Crystal & Space group & Theory & G₀W₀ quasiparticle bandwidth of the highest group of valence bands [eV] \\
\hline
AgIn$_{2}$SbTe$_{2}$ & I$\bar{4}$m2 & G0W0 for the filled bands (from r2SCAN, with r2SCAN's spin-orbit coupling) & 6.43 \\